{"compound": "polar o-phase (Pca21) HfO₂ (010) film with 6 layers of metal ions and vacuum on both sides", "system": "c-axis polarization, NH-for-O substitution on both sides of the slab (1 per side, cell area 26 Å²)", "method": "one-shot HSE06 on r2SCAN+rVV10 orbitals and geometries", "remark": "this method missed its lab check; sensitive to the arrangement of H; the k-mesh can miss a band edge", "mean bulk-based ionization potential (IP) of the top and bottom surfaces [eV]": 7.77}